DFT results

According to r2SCAN on HSE06 geometries, an Y–N defect pair (Y_Zr–N_O) in HfZrO4 (Pc, no. 7) (polar orthorhombic phase, Hf and Zr in alternate (001) planes, charge +1, spin 1/2, on the O site with 2 Hf and 1 Zr at a mean 2.11 Å, about C1 symmetry, nucleus: Y with 7 O at 2.15 to 3.02 Å and 1 N at 2.62 Å, part of the defect, 2.62 Å from the atom with the most spin) (remark: the isotropic part lacks core polarization) has a ⁸⁹Y Fermi contact coupling a_iso of -16.2 MHz and an Y-89 axial HFCC b (A∥ = a_iso + 2b) of -3.15 MHz.

At the ωB97M-V//ωB97X-D3(BJ) level, the gas-phase reaction Hf(CH3O)3Cp + Si(NH2)4 → Hf(NHSi(NH2)3)(CH3O)3 + CpH (second reactant: a molecular model of an amino group; surface modeled: silicon nitride) (remark: not checked against measurements; the new group bends back onto the metal, which a surface may not allow) shows a Gibbs free energy of reaction at 200 °C and 1 bar of 24.2 kJ/mol, a Gibbs free energy of reaction at 300 °C and 1 bar of 24.0 kJ/mol and a Gibbs free energy of reaction at 400 °C and 1 bar of 23.9 kJ/mol.

According to PBEsol (partly with r2SCAN force constants) + T-matrix and Boltzmann transport, substitutional C on the O site in monoclinic ZrO2 (O_3c site, defect charge -2, N_def = 1×10²⁰ cm⁻³, scattering by carriers omitted, directional average) (remark: the same calculation in r2SCAN missed its lab check on dopants that give free carriers; the defect's scattering is probably a little low; the host's anharmonic force constants fit less well than usual) has a phonon heat conductivity at a temperature of 200 K of 14.1 W m-1 K-1, a phonon heat conductivity at a temperature of 400 K of 7.19 W m-1 K-1 and a phonon heat conductivity at a temperature of 600 K of 5.08 W m-1 K-1.

According to HSE06, the Si_C defect near the SiO2/4H-SiC interface, polar-face model 3 (in 4H-SiC, 3.0 Å from interface 2 on the C face (000-1) facing SiO2, bonded to 4 Si) (remark: one site in one model; this method missed its lab check) has a 29Si isotropic hyperfine interaction at the main spin-bearing atom, charge state +2 of -17.8 MHz.

According to PBEsol, substitution of Si by Zn at the coincidence interface formed by the Si-terminated (111) surface of CoSi2 and the Ta-terminated (0001) surface of WC-type TaN (A = 0.86 nm² per solute, coincidence lattice of 7:12 surface meshes, azimuthal rotation 10.9°, TaN strained by -2.2% and -2.2%) (remark: not checked against measurements; an idealized interface, with no sites tried inside the TaN) has a lowest segregation energy, referenced to a substitutional site in bulk CoSi2 (negative values favour segregation) of -0.55 eV.

At the r²SCAN level, MgZnO2 (space group 26, Pmc2₁) with an Mo concentration of 6.6×10²⁰ cm⁻³ on Mg sites (3.12% of them) (ordered alloy, periodic array of neutral dopants, at the undoped r2SCAN lattice, site symmetry 1, no spin-orbit coupling) (remark: not checked against measurements; another form is close in energy, and other methods may prefer it; one dopant per cell can't show mixed charge states) shows a number of free electrons donated by each dopant atom of 1.

At the rev-vdW-DF2//r2SCAN+rVV10 level, the etch step (*Ge)2(*GeH)Si(OH) + H2O(g) → (*Ge)2Si(OH)2 + *GeH2 (H2O breaking the Si-Ge dimer bond) on Si0.5Ge0.5(100)-(2×1), with one H on each dimer atom (at the Si that starts bonded to O at 1.66, Ge at 2.39, Ge at 2.39 and Ge at 2.46 Å, whose 2.46 Å bond breaks, 1.22 nm² cell) (remark: not checked against measurements; one random arrangement of the alloy) shows an adsorption energy of the pre-reaction complex (negative if exothermic) of -0.49 eV.

According to transition-state theory on RPBE//r2SCAN+rVV10, the reaction O-Ni(C5H5)* + N2H4 → O-Ni(NHNH2)* + CpH (co-reactant's ligand exchange; following O-H* + NiCp2 → O-Ni(C5H5)* + CpH; the grafted Ni is bonded to one O of the surface) on low-cristobalite SiO2(101) with 4.9 single silanol groups per square nanometre (slab model with a 1.63 nm² lateral cell) (remark: r2SCAN+rVV10 missed its lab check on barriers) has a log10 r (r in s⁻¹ per free site), from the gas phase at 1 Torr and 200 °C of -13.9, a log10 r (r in s⁻¹ per free site), from the gas phase at 1 Torr and 300 °C of -11.4, a log10 r (r in s⁻¹ per free site), from the gas phase at 1 Torr and 400 °C of -9.6, a log₁₀ of the first-order rate constant for reaction from the adsorbed state, in s⁻¹, at 100 °C of -9.4, a log₁₀ of the first-order rate constant for reaction from the adsorbed state, in s⁻¹, at 200 °C of -4.8 and a log₁₀ of the first-order rate constant for reaction from the adsorbed state, in s⁻¹, at 300 °C of -1.8.

According to r²SCAN, dissolved Ag in ZrC (Fm-3m, no. 225) (rich limits from the elemental reference phases or the onset of spontaneous vacancy formation, neglecting secondary compound phases) (remark: this method missed its lab check; this route is in doubt) has a Q (V_Zr mechanism, equilibrium, Zr-rich, from the most stable site) of 11.66 eV and an equilibrium E_a for Zr-vacancy-assisted diffusion from the ground-state site, C-rich of 8.23 eV.

At the BEEF-vdW on rev-vdW-DF2 geometries level, an ordered monolayer of the alcohol C10H5F17O (R-OH → RO* + ½ H2, R = 1H,1H,2H,2H-perfluorodecyl) on pristine Ir(111) (2.62 molecules/nm², 1 per cell) (remark: not checked against measurements; a thicker slab probably binds a little more strongly) shows a SAM formation energy per molecule vs the unfunctionalized surface and gas-phase precursor (negative if exothermic) of -0.37 eV.

According to transition-state theory with Eckart tunneling on ωB97M-V//ωB97X-D3(BJ), the metathesis reaction ZrF4 + SiH2Cl2 → ZrHF3 + SiHCl2F in the gas phase (remark: not checked against measurements) has a base-10 logarithm of the limiting high-pressure rate constant k_∞ in cm³ molecule⁻¹ s⁻¹ at 100 °C of -24.4, a base-10 logarithm of the limiting high-pressure rate constant k_∞ in cm³ molecule⁻¹ s⁻¹ at 200 °C of -22.4, a base-10 logarithm of the limiting high-pressure rate constant k_∞ in cm³ molecule⁻¹ s⁻¹ at 300 °C of -21.0 and a base-10 logarithm of the limiting high-pressure rate constant k_∞ in cm³ molecule⁻¹ s⁻¹ at 400 °C of -20.0.

According to DD-PBE0 on HSE06 geometries, Li on Ga's site next to a vacancy of O in beta-Ga2O3 (C2/m) (charge +2, spin 1, on the Ga site with 4 O at a mean 1.84 Å and the O site with 3 Ga at a mean 1.91 Å, about Cs symmetry, nucleus: Ga with 4 O at 1.82 to 1.86 Å, 3.3 Å from the atom with the most spin) (remark: the isotropic part lacks core polarization) has a ⁶⁹Ga isotropic hyperfine coupling of -19.6 MHz and a b(⁶⁹Ga) (axial hf term, A∥ = a + 2b) of 0.41 MHz.

At the PBEsol level, (P, N) co-doped rutile TiO2 with 1 P replacing Ti and 1 N replacing O in 16 formula units (most stable arrangement identified, unstressed, Cm (No. 8), ideal rutile frame with a ≤ b, mechanically clamped monodomain at 0 K) (remark: the same calculation in r2SCAN+rVV10 missed its lab check; the rutile cell is partly reconstructed; the rutile cell can't hold a distortion that may lower it; the cell is polar, so this may be a frozen ferroelectric's response; undoped rutile TiO2 comes out much too soft) shows a smallest principal value of the zero-frequency dielectric tensor of 62.6, a middle eigenvalue of the static dielectric tensor of 91.1 and a maximum principal static relative permittivity of 199.

According to harmonic transition-state theory on rev-vdW-DF2, the MoSi2(112) surface reaction MoBr4* → MoBr3* + Br* (tetragonal structure, Si-terminated slab, 16.9 at./nm² of preadsorbed Si) (slab area 1.24 × 10⁻¹⁴ cm² per cell) (remark: this method missed its lab check on clean surfaces' barriers; the layer has a lower arrangement that the search missed; the saddle has no imaginary mode on a rigid slab; the surface itself rearranges; counts from the reactant's rearranged layer; may be too fast, as any rise to the separated fragments isn't counted) has a log10 of the reactive uptake coefficient per gas-surface collision at T = 300 °C of 0.0.

At the PBEsol ΔSCF on r2SCAN+rVV10 geometries level, a Si atom (in Cl2Si; bonded to 2 Cl, and to 3 O of the surface) of the adsorbed product of the step O-H* + O-SiCl3* → (O)2SiCl2* + HCl (earlier: SiCl4 binds at O-H and loses Cl as HCl) on hydroxylated α-Al2O3(0001) slab carrying 15.3 bridging OH groups per square nanometer of surface (0.73 nm⁻² coverage) (remark: its lab check passed, but had no case like this; the product may have lower forms) shows a Si 2p3/2 core ionization energy (relative to the vacuum level of the surface with no adsorbate, calibrated using one experimental peak) of 106.73 eV.

At the RPBE level, a single Na adatom on the adsorbate-free Ti-terminated TiN(111) face (remark: the same calculation in r2SCAN+rVV10 missed its lab check on barriers; a barrier under about 0.01 eV isn't resolved; the search for paths was incomplete; a saddle lies slightly off the traced path; the program warned about an electronic state; the slab's magnetism may be an artefact) shows an activation energy for adatom hopping along the easiest direction of 0.008 eV.

At the r2SCAN+rVV10 level, one triplet O2 molecule in amorphous TiO2 (at one cell's lowest site, centred 2.49 Å from the nearest atom of the undisturbed glass, closest contact O to O 2.69 Å) (remark: not checked against measurements; a learned potential made the glass; the search can miss sites where the gas takes an electron or reacts) shows a solution energy E_sol (gas-phase reference, negative = bound) of 0.05 eV and a zero-point correction to the dissolution energy of 0.05 eV.

According to BEEF-vdW on rev-vdW-DF2 geometries, an ordered monolayer of the alcohol C18H38O (R-OH → RO* + H*, R = octadecyl, H* on a surface anion) on adsorbate-free MgO(100) (3.79 molecules/nm², 1 per cell) (remark: this kind of calculation missed its lab check; such changes were mostly too negative; protons moved, so the layer isn't quite the equation's product) has a work function shift ΔΦ on coating (vacuum-level step, excluding band bending) of -0.48 eV.

According to HSE06, a Si atom (bonded to 3 O at 1.60 to 1.68 Å and 1 Si at 2.34 Å; 3.3 Å from the defect's centre; 1.2 Å into the amorphous SiO2 from the interface) at an O vacancy with added Cl (charge -1; 0.1 Å into the amorphous SiO2 from the interface) in a stack of amorphous SiO2 with an orthorhombic Hf0.5Zr0.5O2(100) overlayer (remark: one small model of the interface; the alloy is an ordered stand-in; includes a wider rearrangement of the stack; atoms move off their sites) has an IAO atomic charge of silicon in the electronic ground state of 1.34 e.

According to B3LYP-D4/C-PCM, the reaction in which HF2⁻, accompanied by NH4⁺, splits the Si–N bond of the silicon nitride model fragment Si(OH)3-NHSi(OH)3 in an aqueous medium (associative reaction path, 1 M etchant as a preformed complex, 3 added explicit waters) (remark: this method missed its lab check; ωB97M-V's Si-N barriers are far below those from measured etch rates) has a ΔG at 25 °C from the lower to the upper of the two points defining the ωB97M-V barrier of 46.6 kJ/mol.

According to r²SCAN, dissolved Sb in V2N (P-31m, no. 162) (rich limits from the elemental reference phases or the onset of spontaneous vacancy formation, neglecting secondary compound phases) (remark: this method missed its lab check; this route is in doubt) has an equilibrium activation energy Q for diffusion via V vacancies in the V-rich limit, measured from its lowest-energy site of 4.74 eV and an equilibrium E_a for V-vacancy-assisted diffusion from the ground-state site, N-rich of 3.10 eV.

At the r2SCAN on r2SCAN+rVV10 geometries level, an F atom (in F4W; bonded to W, and to Zn of the surface) of the adsorbed product of the step WF5* → WF4* + F* (earlier: WF6 dissociates at its bond to F) on bare wurtzite ZnO(10-10) surface (0.75 nm⁻² coverage) (remark: the product may have lower forms) shows an atoms-in-molecules (AIM) charge on F in the ground state of -0.74 e.

At the r2SCAN ΔSCF on r2SCAN+rVV10 geometries level, a Hf atom (bonded to 3 N and 5 C, and to F of the surface) of intact adsorbed HfCp(NMe2)3 on HfO2(-111) (monoclinic, fluorinated, F coverage 18.3 nm⁻²) (0.76 nm⁻² coverage) (remark: its lab check passed, but had no case like this; the surface is metastable, as it has a lower form; a bond of the surface opens; less sure for a transition metal in a compound) shows a binding energy offset of the hafnium 4f7/2 photoemission peak from the substrate's own peak of -1.26 eV, an initial-state term of ΔE_B(Hf 4f7/2) relative to the substrate line of -1.22 eV and a final-state (screening) contribution to the Hf 4f7/2 binding energy shift from the substrate line of -0.04 eV.

According to harmonic transition-state theory on rev-vdW-DF2, the reaction TiCl4* + H* → TiCl3* + HCl* on Al-terminated Al3Ti(110) precovered with 17.1 H per nm² (slab area 1.4 × 10⁻¹⁴ cm² per cell) (remark: this method missed its lab check on clean surfaces' barriers; an adsorbed state may be short-lived; the barrier may be far too high, as the path may not begin at the reactant's lowest pose; the surface itself rearranges; the layer rearranges into a higher form than its reference, and a lower one may exist; the search may have missed a lower arrangement of the layer; may be too fast, as any rise to the separated fragments isn't counted) has a log10 of the forward rate constant in s⁻¹ at 200 °C, per site at unit coverages of -12.1, a log10 of the forward rate constant in s⁻¹ at 300 °C, per site at unit coverages of -7.7 and a log10 of the forward rate constant in s⁻¹ at 400 °C, per site at unit coverages of -4.6.